First-principles data

crystal & method & remark & result \\
\hline
the reaction CH3CH(CH3)OH* → CH3CH(CH2)OH* + H* on Rh(111) & harmonic transition-state theory on r2SCAN+rVV10//rev-vdW-DF2 & the same calculation in rev-vdW-DF2 missed its lab check on barriers; the slab's lower magnetic state isn't used & log10 of the forward rate constant in s⁻¹ (200 °C) 6.9; log10 of the forward rate constant in s⁻¹ (300 °C) 7.8; log10 of the forward rate constant in s⁻¹ (400 °C) 8.5; log10 of the backward rate constant in s⁻¹ (300 °C, per site at unit coverages) 6.8; log10 of the reaction probability per collision from the gas (300 °C) -0.3 \\
the reaction Mo(C6H6)* + O* → Mo(cyclo[CCHCHCHCHCH])* + OH* on Mo(110) & harmonic transition-state theory on RPBE//rev-vdW-DF2 & - & log10 of the forward rate constant in s⁻¹ (200 °C, per site at unit coverages) -3.3; log10 of the forward rate constant in s⁻¹ (300 °C, per site at unit coverages) -0.5; log10 of the forward rate constant in s⁻¹ (400 °C, per site at unit coverages) 1.5; log10 of the backward rate constant in s⁻¹ (300 °C, per site at unit coverages) 5.9 \\
elementary step CHCHCH* + * → C2H2* + CH* on Ni(111) & harmonic transition-state theory on rev-vdW-DF2 & this method missed its lab check on barriers; the saddle has no imaginary mode on a rigid slab; the barrier may be too low, as DFT didn't follow the whole path & log10 of the forward rate constant in s⁻¹ (200 °C) 5.3; log10 of the forward rate constant in s⁻¹ (300 °C) 6.6; log10 of the forward rate constant in s⁻¹ (400 °C) 7.6; log10 of the backward rate constant in s⁻¹ (300 °C, per site at unit coverages) 3.7 \\
loss of one H atom from adsorbed CH2CHCH to the Ni/Si-terminated NiSi(111) surface, leaving CHCHCH* and H* & harmonic transition-state theory on r2SCAN+rVV10//rev-vdW-DF2 & the same calculation in rev-vdW-DF2 missed its lab check on barriers & log10 of the forward rate constant in s⁻¹ (200 °C) 5.2; log10 of the forward rate constant in s⁻¹ (300 °C) 6.6; log10 of the forward rate constant in s⁻¹ (400 °C) 7.6; log10 of the backward rate constant in s⁻¹ (300 °C, per site at unit coverages) 2.5 \\